First-principles data

Al4AuBa2Si3 (space group P-4m2) by DFT-r2SCAN => ε″ (interband, 0.5 eV) 64, ε″ (interband, 0.75 eV) 32, ε″ (interband, 1 eV) 28, ε″ (interband, 1.25 eV) 27, ε″ (interband, 1.5 eV) 27, ε″ (interband, 2 eV) 20
TiZrSe (space group P4/nmm) by DFT-r2SCAN => average Bader charge of Zr 0.89 e, average Bader charge of Ti 0.40 e, average Bader charge of Se -1.29 e